## amorphous InGaZnO4, O atom (bonded to 2 Ga and 1 Zn; 3.83 Å from the defect) at an O vacancy holding one H (charge +1; as H on metal; the missing O was bonded to 1 Ga and 2 Zn; nearest metals Zn at 1.8 Å, Zn at 2.6 Å, Ga at 3.5 Å, Zn at 3.6 Å and Zn at 3.6 Å)
r2SCAN results
remark: not checked against measurements; a learned potential made the glass; includes a lasting rearrangement of the glass; without the cell's charged background, about 0.2 eV higher per unit of positive charge; with the core hole its sign may differ
initial-state O 1s binding-energy shift (relative to its element's mean in the defect-free film): 0.20 eV
initial-state O 1s binding-energy shift (relative to the same atom without the defect): 0.16 eV